Calculated properties

| formula | case | method | remark | activation barrier with respect to the separately adsorbed reactants [eV] |
|---|---|---|---|---|
| surface reaction RuCl* + H* = Ru* + HCl* on the (0001) facet of Ru | - | r²SCAN+rVV10//rev-vdW-DF2 | the same calculation in rev-vdW-DF2 missed its lab check; probably too high; only an estimate, as no saddle converged | 2.15 |
| the reaction cyclo[CCH(O)CH2CH2CCHCH2CH2]* + O* → cyclo[CCH(O)CH2CH2CCHCH2CH]* + OH* on Rh(111) | - | RPBE//rev-vdW-DF2 | only an estimate, as no saddle converged | 1.14 |
| the reaction H2* + F* → HF* + H* on Mo(110) precovered with 10.7 F per nm² | 1.12 nm² cell | RPBE//rev-vdW-DF2 | an adsorbed state may be short-lived; the layer rearranges into a higher form than its reference, and a lower one may exist; the layer has a lower arrangement that the search missed | 1.09 |
| surface reaction AlH3I(ads) + TiI3(ads) → TiHI3(ads) + AlH2I(ads) on Al-terminated Al3Ti(110) | - | r²SCAN+rVV10//rev-vdW-DF2 | the same calculation in rev-vdW-DF2 missed its lab check; may include the slab's own magnetism | 0.27 |
| the reaction NH2* + O* → NH* + OH* on Ir(211) | - | optB88-vdW//rev-vdW-DF2 | the same calculation in rev-vdW-DF2 missed its lab check; the barrier may be too low, as DFT didn't follow the whole path; a much lower path may exist | 1.85 |